{"formula": "[NbF5(H2O)2](aq) + F⁻(aq) ⇌ [NbF6]⁻(aq) + 2 H2O", "xc": "LC-ωPBE-D3(BJ)/SMD//B3LYP-D4 with no outer waters", "remark": "the same calculation in ωB97M-V/SMD missed its lab check; the method's mean absolute error on like measurements is 8.8 log units", "log10 of the association constant at 25 °C": 27.4}
{"formula": "tetragonal polymorph of Hf0.5Zr0.5O2 (P42/nmc) with silicon replacing 6.25% of the host cations", "case": "film constrained in plane to the (001) net of the polar phase, biaxially strained by -1%, own lowest-energy orientation, alloy modeled by one Hf15Zr15Si2O64 SQS", "xc": "r2SCAN+rVV10", "remark": "not checked against measurements; the tetragonal cell is distorted, and is tetragonal only on average", "smallest of the three pseudocubic lattice parameters [angstrom]": 4.973, "pseudocubic lattice parameter bpc, with apc ≤ bpc ≤ cpc [angstrom]": 5.073, "longest pseudocubic lattice parameter [angstrom]": 5.241}
{"formula": "amorphous HfO2 surface with an OH density of 6.7 nm⁻²", "case": "reaction TiCl4 → TiCl3* + Cl*, 1.19 nm² supercell", "xc": "r2SCAN+rVV10", "remark": "one patch of a glass that a learned potential made; other bonds change too", "dTS(Ti–O) of the bond formed in the reaction [angstrom]": 1.69, "dTS(Cl–Hf) of the bond formed in the reaction [angstrom]": 2.67, "dTS(Ti–Cl) of the bond cleaved in the reaction [angstrom]": 3.15, "TS imaginary frequency (lower bound) [cm-1]": 79}
{"formula": "O vacancy holding one H in amorphous Ga-Zn oxide (Ga:Zn = 5:1)", "case": "site mean", "xc": "DD-PBE0", "remark": "a learned potential made the glass; not checked against measurements", "reaction energy per H for filling the vacancy from H2 gas (negative = favorable), charge state 0 when empty and +1 when filled, Fermi level at the CBM [eV]": 0.94, "reaction energy per H for filling the vacancy from H2 gas (negative = favorable), charge state +2 when empty and +1 when filled, Fermi level at the CBM [eV]": -1.64}
{"formula": "the reaction CH3C(CH3)O* → CH3C(CH2)O* + H* on N/Ti-terminated TiN(100)", "xc": "harmonic transition-state theory on RPBE//rev-vdW-DF2", "log₁₀ of the forward rate constant kf (s⁻¹) at 200 °C": 5.0, "log₁₀ of the forward rate constant kf (s⁻¹) at 300 °C": 6.6, "log₁₀ of the forward rate constant kf (s⁻¹) at 400 °C": 7.7, "log10 kb (s⁻¹ per site, unit coverages) at 300 °C": 5.6, "log10 of the probability of reaction per surface impingement from the gas at 300 °C": -12.4}
{"formula": "Y3Ge4", "sg": "Cmcm", "case": "r2SCAN structure, axes a < b < c", "xc": "LAK", "Sharvin conductance per unit area through the (001) plane [×10¹⁵ S/m²]": 0.280, "Sharvin conductance per unit area through the (100) plane [×10¹⁵ S/m²]": 0.290, "Sharvin conductance per unit area through the (010) plane [×10¹⁵ S/m²]": 0.226, "Sharvin conductance per unit area through the (110) plane [×10¹⁵ S/m²]": 0.284, "Sharvin conductance per unit area through the (101) plane [×10¹⁵ S/m²]": 0.289, "Sharvin conductance per unit area through the (011) plane [×10¹⁵ S/m²]": 0.233}
{"formula": "a-InGaZnO (In:Ga:Zn = 1:1:2)", "case": "Zn atom (with a share of the trapped electrons; neighbours O at 2.01, 2.15 and 2.22 Å; nearest metal Ga at 2.45 Å; 1.81 Å from the defect) at an O vacancy (charge 0; the missing O was bonded to 1 In, 1 Ga and 2 Zn; nearest metals Zn at 1.8 Å, Ga at 2.1 Å, In at 2.5 Å, Zn at 2.6 Å and Zn at 2.9 Å)", "xc": "r2SCAN meta-GGA", "remark": "a learned potential made the glass", "ns(defect) − ns(no defect) within the same atom's sphere": 0.11}
{"formula": "O_i in a-In-Ga-Zn-O (In:Ga:Zn = 3:2:1)", "case": "at a site where it rests at charge 0 as a peroxide ion, with O bonded to In at 2.35 Å, In at 2.38 Å, In at 2.44 Å, and O bonded to In at 2.13 Å, In at 2.17 Å, In at 2.43 Å, Fermi level at the conduction band minimum, against ½O2", "xc": "HSE06 (relaxed in HSE06)", "remark": "a learned potential made the glass; not checked against measurements, and a related check on crystals missed; one site in one model", "E_f (q = 0) [eV]": 1.21, "E_f (q = -1) [eV]": 0.15, "E_f (q = -2) [eV]": -0.99}
{"formula": "Si0.5Ge0.5(100)-(2×1) slab whose dimer atoms each carry one H", "case": "surface Si atom (bonded to H, Si and Ge, and to O of the adsorbate; level with the adsorbate-free surface's top heavy atom) beside reacted SOCl2 (split into ClOS (on Si) and Cl (on Ge)), adsorbed at an areal density of 0.82/nm²", "xc": "PBEsol ΔSCF on r2SCAN+rVV10 geometries", "remark": "its lab check passed, but had no case like this; one random arrangement of the alloy; other products may be lower", "Si 2p3/2 BE (vs. E_vac of the adsorbate-free surface, one-point calibration to experiment) [eV]": 104.92, "Si 2p3/2 chemical shift referenced to the substrate's own Si 2p3/2 line [eV]": 0.84}
{"formula": "dissociation of TaOF into TaF and O in the gas phase", "xc": "r2SCAN-D4//ωB97X-D3(BJ)", "remark": "not checked against measurements", "bond dissociation energy (BDE) at 0 K [eV]": 8.29}
{"formula": "the gas-phase ion-pair formation e⁻ + GeCl2(OMe) → GeCl(OMe)⁺ + Cl⁻ + e⁻", "xc": "PBE0-D3(BJ)//ωB97X-D3(BJ)", "remark": "not checked against measurements", "minimum energy thermochemically required for the reaction at 0 K [eV]": 7.96}
{"formula": "amorphous InGaZnO4 of low density (4.75 g/cm³)", "case": "O atom (bonded to 2 In and 1 Zn; 3.49 Å from the defect) at interstitial H (charge -1; as H on metal; nearest metals Ga at 1.7 Å, Zn at 1.8 Å, Ga at 3.1 Å, In at 3.4 Å and In at 3.5 Å)", "xc": "r2SCAN meta-GGA", "remark": "not checked against measurements; a learned potential made the glass; usually not the lowest form at this charge; without the cell's charged background, about 0.2 eV higher per unit of positive charge; with the core hole its sign may differ", "O 1s XPS binding energy shift (initial-state approximation) referenced to the mean of all O sites in the defect-free film [eV]": -0.14, "initial-state ΔBE(O 1s) vs. the same atom without the defect [eV]": -0.17}
{"formula": "amorphous Ta2O5 surface with an OH density of 4.7 nm⁻²", "case": "reaction O-H* + HfCl4 → O-HfCl3* + HCl at a full inhibitor layer of butylphosphonic acid (bound by BuPO3H2 + OH* → PC4H10O3* + H2O; 4.7 per nm²), less one molecule per cell,, 1.27 nm² supercell", "xc": "r2SCAN+rVV10", "remark": "not checked against measurements; an unconfirmed saddle; one patch of a glass that a learned potential made; the reference layer relaxed to a lower form; the slab has a lower form", "transition-state energy relative to the separated reactants [eV]": 0.51, "transition-state energy relative to the adsorbed state [eV]": 2.18, "ΔETS = ETS(with inhibitor) − ETS(without inhibitor), best site on each surface [eV]": 1.89}
{"formula": "HfO2(100) thin-film capacitor (tetragonal P42/nmc polymorph) with Si-terminated CoSi2(001) electrodes at zero bias (short circuit)", "case": "8 cation planes thick, clamped to the polar phase's lattice, pseudocubic indices, fourfold axis in the plane along the polar phase's long axis, fluorite-type CoSi2 strained to fit the film, abrupt single-domain model", "xc": "TASK on r2SCAN+rVV10 geometries", "remark": "not checked against measurements; the electrode is strained by up to 5.6%; the film's middle turned polar", "out-of-plane E-field magnitude inside the film [MV/cm]": 0.0}
{"formula": "B + K system (two neutral atoms in free space)", "case": "energetically lowest electronic state obtained", "xc": "scalar-relativistic r2SCAN", "highest occupied molecular orbital energy at a separation of 1.3 Å [eV]": -4.12, "highest occupied molecular orbital energy at a separation of 1.4 Å [eV]": -4.11, "highest occupied molecular orbital energy at a separation of 1.5 Å [eV]": -3.87, "highest occupied molecular orbital energy at a separation of 1.6 Å [eV]": -3.64, "highest occupied molecular orbital energy at a separation of 1.8 Å [eV]": -3.29, "highest occupied molecular orbital energy at a separation of 2 Å [eV]": -3.03}
{"formula": "(001) silicon with Hf0.5Zr0.5O2 over an interlayer of SiO2", "case": "Si atom (bonded to 4 O at 1.60 to 1.63 Å; 2.5 Å into the amorphous SiO2 from the SiO2/Hf0.5Zr0.5O2 interface nearest the channel's upper face) in a stack", "xc": "HSE06 hybrid DFT", "remark": "one small model of the interface", "q_Si (IAO, ground state) [e]": 1.83}